r²SCAN gives LuNaO2 (R-3m) (at 1.5 GPa) an average volume per atom of 15.9 A^3/atom.
GFN1-xTB (tight binding) predicts that SbGa3N4 (Pm, monoclinic) has an average volume per atom of 13.3 A^3/atom.